Simulation summary

Calculations on tetragonal (P42/nmc) Hf0.5Zr0.5O2 (clamped to the polar phase's (111) plane at -3% biaxial strain, in its own lowest orientation, one quasi-random Hf16Zr16O64 cell) with LDA (remark: not checked against measurements; the tetragonal cell is distorted, and is tetragonal only on average) yield a mean electronic dielectric constant of 5.14.